Task: estimate the r²SCAN molecular dynamics result for the recoil ejection of HfF2 from the surface of fluorinated monoclinic HfO2(001), with 7.6 bridging F per nm² (kick along the outward normal to the group HfF2 as a whole with ligands that it shared with its neighbours, which has 4 Hf-O and 2 F-Hf bonds to the surface and whose Hf lies 1.13 Å below the highest atom, 1.06 nm² cell at 0 K, one trajectory after a recoil of 15.49 eV, the departing fragment being the kicked atoms with any ligands that hung on them, less any that have broken away) (remark: may be off, as the trajectory didn't conserve energy well).
Answer: sphere-integrated spin magnetization of the escaping fragment at 15.17 fs 0.00 Bohr magnetons, sphere-integrated spin magnetization of the escaping fragment at 31.34 fs 0.00 Bohr magnetons, sphere-integrated spin magnetization of the escaping fragment at 49.08 fs 0.00 Bohr magnetons, sphere-integrated spin magnetization of the escaping fragment at 70.08 fs 0.00 Bohr magnetons, sphere-integrated spin magnetization of the escaping fragment at 94.08 fs 0.00 Bohr magnetons and sphere-integrated spin magnetization of the escaping fragment at 127.39 fs 0.00 Bohr magnetons